According to HSE, a (101) slab of La$_2$Sb (P4/nmm, No. 129) (12.3 Å film) has a workfunction of 2.5 eV.
At the BLYP level, a film with its surfaces parallel to the (001) planes of VP$_4$ (vanadium tetraphosphide) (about 8 Å thick) (remark: doubtful: this method may have relaxed the cell to another structure than the given one) shows a workfunction of 4.8 eV.
At the r2SCAN+SOC level, a (010) slab of TaW$_5$Mo (Fmm2, No. 42) (11.2 Å film) shows a workfunction of 4.8 eV.
According to r2SCAN+SOC, a (110) slab of PtZnIn (F-43m, No. 216) (8.7 Å film) has a workfunction of 4.4 eV.
At the PBEsol+U level, a (010) slab of GdSi (gadolinium monosilicide) (Pnma, No. 62) (3.8 Å film) shows a workfunction of 3.0 eV.
At the r²SCAN level, a (0001) film of Co (about 15 Å thick, with Fe for the outermost Co) shows a workfunction of 4.1 eV.
According to HSE, a (100) slab of MoIr$_5$ (C2/m, No. 12) (12.2 Å film) has a workfunction of 4.7 eV.
According to HSE, a film with its surfaces parallel to the (110) planes of Zr$_2$Al$_3$ (about 9 Å thick ({210} on the underlying cubic axes)) has a workfunction of 3.6 eV.
According to r²SCAN, a (010) slab of Pd$_3$As$_2$ (Ibam, No. 72) (20.5 Å film) has a workfunction of 4.7 eV.
At the rVV10 level, a two-dimensional (2D) nanosheet of ZrTaSnSe$_6$ (Cm, No. 8) (1 layer) (remark: doubtful) shows a workfunction of 5.5 eV.
At the HISS level, a (001) slab of Zn$_2$ZrGe$_2$ (Cmcm, No. 63) (5.7 Å film) shows a workfunction of 4.6 eV.
At the HSE level, a (10-10) slab of TaReSi (P-62m, No. 189) (11.8 Å film) shows a workfunction of 4.7 eV.